Q: What does PBEsol give for Pd1 Pt1 Si2 Zr1 (I-4m2, #119)?
A: The density of states within about 0.4 eV of the Fermi energy is 0.537 states/eV per atom.

Task: estimate the PBEsol result for Cu2 Sc1 (Imma, #74).
Answer: density of states within about 0.4 eV of the Fermi energy 0.671 states/eV per atom